Computed values

crystal, symmetry, method, ΔE_f [eV atom⁻¹]
D03 Fe3Ga, Fm-3m, r2SCAN+rVV10, -0.07